Calculated properties

| crystal | symmetry | method | remark | E_form [eV atom⁻¹] |
|---|---|---|---|---|
| orthorhombic Al3As2P | #36 | SCAN | doubtful: it includes the strain energy of another functional's geometry | -0.6 |
| monoclinic AlB2N2P | #8 | DFT-PBEsol | - | -0.7 |